Calculated properties

According to r2SCAN+rVV10, C$_{12}$H$_{13}$Cl$_3$O (No. 4) has an electron DOS effective mass of 6.4 mₑ, an effective density of states in the conduction band at 300 K of 4e+20 per cm³, an energy distance from the lowest conduction band to the next of 0.00 eV, a hole mass of 33 mₑ, a m*$_{DOS}$,h of 13 mₑ and a hole effective density of states (Nv) at 300 K of 1.2e+21 per cm³.
At the HSE06 level, Cu$_6$Br$_5$Cl (No. 156) shows a calculated energy band gap of 2.64 eV.
At the r2SCAN+U level, Lu$_2$Fe$_2$O$_7$ (No. 227) shows an O 2p PDOS per atom integrated over occupied states of 5.0 and an occupied O 2p band centre relative to E$_F$ of -3.17 eV.
According to r2SCAN+U, Ra$_2$V$_3$HP$_6$O$_{22}$ (No. 2) has a d$_{NN}$(H–O) of 1.19 Å, a d$_{NN}$(P–O) of 1.50 Å, a d$_{NN}$(V–O) of 1.93 Å and a d$_{NN}$(Ra–O) of 2.75 Å.